Computed values

r2SCAN+rVV10 with HSE06 band edges run on C2/m TaSb2(20-1) on P21/c Bi2O3(010) (remark: this method failed a lab check: a barrier's change between two metals on one substrate) finished: φ_Bn = 1.08 eV, φ_Bp = 1.98 eV
r2SCAN run on Pt3Ti deposited on amorphous SiO2 (remark: a learned potential made the glass) finished: effective work function = 4.64 eV, work function of the metal surface exposed by separating the interface = 4.95 eV, unrelaxed interfacial separation energy per unit area = 0.419 J/m^2
r2SCAN+rVV10 run on Sn(101) on top of SrGa4(101) finished: separation work = 1.18 J/m^2, shortest film–substrate distance = 2.78 Å, interfacial contact potential = 2.02 eV
r2SCAN run on BiAlCdTe [R3m, no. 160] finished: incompressibility = 42 GPa
r2SCAN+rVV10 run on P4/nmm PrOI(001) on F-43m InP(110), fit 2 finished: separation work = 0.237 J/m^2, shortest film–substrate distance = 3.60 Å, interfacial dipole = -0.422 eV
r2SCAN+rVV10 run on Os(0001)/GaTe monolayer contact finished: unrelaxed separation energy per unit area = 1.24 J/m^2, height of the monolayer above the substrate surface = 2.53 Å, contact work function = 5.50 eV, vacuum level shift on adding the 2D layer = -1.18 eV
r2SCAN+rVV10 run on NbS2/InSe monolayer contact finished: unrelaxed separation energy per unit area = 0.259 J/m^2, height of the monolayer above the substrate surface = 3.27 Å, contact work function = 6.29 eV, vacuum level shift on adding the 2D layer = -0.422 eV
r2SCAN+rVV10 run on La2O3(0001)/Ti(0001) interface finished: interfacial spacing d = 1.19 Å
r2SCAN+rVV10 run on BeO(0001)A on top of BaMg2Sb2(0001), lattice match 2 finished: separation work = 1.25 J/m^2, shortest film–substrate distance = 1.98 Å, interfacial dipole = -1.29 eV
r2SCAN+rVV10 with HSE06 band edges run on Pnma LaGaO3(001) on I-42d CuInS2(110), fit 2 finished: valence band offset ΔE_v (positive if lower in CuInS2) = -2.26 eV, conduction band offset ΔE_c (positive if lower in CuInS2) = 2.06 eV
r2SCAN+rVV10 with HSE06 band edges run on bilayer with In2Se3-tet on top of PbBi2Te4 finished: conduction band offset ΔE_c (positive if lower in PbBi2Te4) = 0.988 eV
r2SCAN+rVV10 run on bilayer NbSe2 (remark: this method failed a lab check: work of separation) finished: interfacial work of separation = 0.376 J/m^2
r2SCAN+rVV10 with HSE06 band edges run on Ag(110)/Li2S(110), lattice match 3 (remark: this method failed a lab check: a barrier's change between two metals on one substrate) finished: φ_Bn = 1.43 eV, φ_Bp = 2.89 eV
r2SCAN+rVV10 run on FeSe2(101) on top of InP(100) finished: separation work = 0.976 J/m^2, shortest film–substrate distance = 2.43 Å, interfacial dipole = 0.611 eV
r2SCAN+rVV10 run on R-3m KTbS2(0001) on P63/mmc MoTe2(0001) finished: separation work = 0.212 J/m^2, shortest film–substrate distance = 3.45 Å, interfacial dipole = -1.88 eV
r2SCAN+rVV10 run on CuInS2(110) on top of LaTaO4(100) finished: separation work = 0.906 J/m^2, shortest film–substrate distance = 2.06 Å, interfacial dipole = 1.62 eV
r2SCAN+rVV10 with HSE06 band edges run on R-3m MgCN2(01-12) on Pnma CaH2(100) finished: valence band offset ΔE_v (positive if lower in CaH2) = -0.399 eV, conduction band offset ΔE_c (positive if lower in CaH2) = 0.498 eV
r2SCAN+rVV10 run on TiSi2(001) [Fddd] on top of Au(110), lattice match 4 finished: separation work = 2.73 J/m^2, shortest film–substrate distance = 2.39 Å, interfacial contact potential = -1.36 eV
r2SCAN+rVV10 run on Os(0001)/ZrNCl monolayer contact finished: unrelaxed separation energy per unit area = 0.345 J/m^2, height of the monolayer above the substrate surface = 3.49 Å, contact work function = 5.44 eV, vacuum level shift on adding the 2D layer = -0.558 eV
r2SCAN+rVV10 run on Fddd TiSi2(001) on Im-3m Fe(110) finished: separation work = 4.70 J/m^2, shortest film–substrate distance = 2.37 Å, interfacial contact potential = -1.29 eV
HSE06 run on BeZn3Se4 [P-43m, no. 215] finished: HSE06 Fermi surface complexity factor for electrons = 1, HSE06 electron effective mass along the lightest direction = 0.17 mₑ, m_e* (HSE06, heaviest direction) = 0.17 mₑ, min[E_CB2(k) − E_CB1(k)] for k near the CBM (HSE06) = 0.73 eV, assured HSE06 conduction-band complexity factor = 1, assured conduction-band density of states effective mass at the HSE06 level = 0.16 mₑ
r2SCAN+rVV10 with HSE06 band edges run on F-43m ZnTe(110) on Pnma LaYO3(100), fit 2 finished: valence band offset ΔE_v (positive if lower in LaYO3) = 2.33 eV, conduction band offset ΔE_c (positive if lower in LaYO3) = -1.99 eV
HSE06 + SOC run on CdS1−xSex (x = 0.375)–AlxGa1−xSb (x = 0.125) heterointerface on InAs(110) finished: valence band offset ΔE_v (positive if lower in Al0.125Ga0.875Sb) = -1.72 eV, calculated bandgap of CdS0.625Se0.375 = 1.60 eV, calculated bandgap of Al0.125Ga0.875Sb = 0.741 eV
r2SCAN+rVV10 run on Pb2O3(100) on top of AlGaAs2(100) [zincblende (110)] finished: separation work = 1.43 J/m^2, shortest film–substrate distance = 1.76 Å, interfacial dipole = -0.923 eV